According to PET-OMat-S (machine-learned potential), InIrTaLi [#216] has an enthalpy of formation of -0.42 eV/atom.

At the MACE-MPA-0 (machine-learned potential) level, ZrBaTe3 [#65] shows an enthalpy of formation of -1.14 eV/atom.

According to MACE-MPA-0 (machine-learned potential), ordered Ba0.5Ca0.5SO4 [#148] has an enthalpy of formation of -2.38 eV/atom.

According to OFR2, Ta2Hf2CN3 [#47] (remark: doubtful: it includes the strain energy of another functional's geometry) has an enthalpy of formation of -1.43 eV/atom.

At the PBEsol level, AlGaV2O8 [C2/m] shows an enthalpy of formation of -2.42 eV/atom.

At the BEEF-vdW level, CuYSi [#129] shows an enthalpy of formation of -0.63 eV/atom.

At the SevenNet-0 (machine-learned potential) level, BaBS3 [#1] shows an enthalpy of formation of -1.14 eV/atom.

At the PBEsol level, Ga4BAs3Sb2 [R3m] shows an enthalpy of formation of 0.01 eV/atom.

At the r2SCAN+rVV10 level, PtZr2S2Se4 [#156] shows an enthalpy of formation of -1.25 eV/atom.

According to SevenNet-l3i5 (machine-learned potential), TaCs2OCl5 [#107] has an enthalpy of formation of -1.92 eV/atom.

According to HSE06, NbWRuC [P-6m2] has an enthalpy of formation of -0.21 eV/atom.

At the LDA level, Sc4CuPd3 [P4/mmm] (remark: doubtful: it includes the strain energy of another functional's geometry) shows an enthalpy of formation of -0.75 eV/atom.

According to rev-vdW-DF2, AlMgCa [#189] (remark: doubtful: it includes the strain energy of another functional's geometry) has an enthalpy of formation of -0.22 eV/atom.

At the r2SCAN level, Ti2ZrScAs2 [#107] shows an enthalpy of formation of -1.12 eV/atom.

At the PBEsol level, InAl4N2P3 [R3m] shows an enthalpy of formation of -0.49 eV/atom.

According to LDA, ordered NaTlSe2.5S0.5 [#8] (remark: doubtful: it includes the strain energy of another functional's geometry) has an enthalpy of formation of -0.40 eV/atom.

According to HSE06, Al8C2S7O [#8] has an enthalpy of formation of -1.00 eV/atom.

At the PBEsol level, Zn2Rh3Sb [#164] shows an enthalpy of formation of -0.44 eV/atom.

According to MACE-MPA-0 (machine-learned potential), Al4Au4V3Nb [#12] (remark: not the ground state) has an enthalpy of formation of -0.26 eV/atom.

According to PBEsol, W2ReV3P6 [#162] has an enthalpy of formation of -0.70 eV/atom.

According to LDA, HPbOI [#12] has an enthalpy of formation of -1.37 eV/atom.

At the optB88-vdW level, cubic TaBiBa2O6 (remark: doubtful: it includes the strain energy of another functional's geometry) shows an enthalpy of formation of -2.85 eV/atom.

According to LDA, CPb3 [#156] (remark: doubtful: it includes the strain energy of another functional's geometry) has an enthalpy of formation of 0.82 eV/atom.

At the r2SCAN+rVV10 level, Ba2MnO2Cl2 [I4/mmm] (remark: not the ground state) shows an enthalpy of formation of -2.73 eV/atom.

According to PET-OMat-S+D3(BJ) (machine-learned potential), Lu2BrClI4 [Pm] has an enthalpy of formation of -1.86 eV/atom.

At the LDA level, ThNa2Br6 [#162] shows an enthalpy of formation of -1.92 eV/atom.

At the SevenNet-0 (machine-learned potential) level, InLuLaF7 [#38] shows an enthalpy of formation of -3.60 eV/atom.

At the r2SCAN level, ordered Ga0.5In0.5As0.75Sb0.25 [#42] shows an enthalpy of formation of -0.34 eV/atom.

At the WC level, TiNbGe [Pmm2] (remark: doubtful: it includes the strain energy of another functional's geometry) shows an enthalpy of formation of -0.55 eV/atom.

At the MS-B86bl level, IrLa2Ba [#160] shows an enthalpy of formation of -0.41 eV/atom.

At the PET-OMAD-S (machine-learned potential) level, CdCu2SiSe2Te2 [#42] shows an enthalpy of formation of -0.23 eV/atom.

According to MACE-MPA-0 (machine-learned potential), KNCO [R3m] has an enthalpy of formation of -1.13 eV/atom.